First-principles data

Within DFT-PBEsol, a (010) film of WRuO4 (about 14 Å thick ({110} on the underlying tetragonal axes), with Se for the outermost O) is found to have an E_vac − EF of 4.7 eV.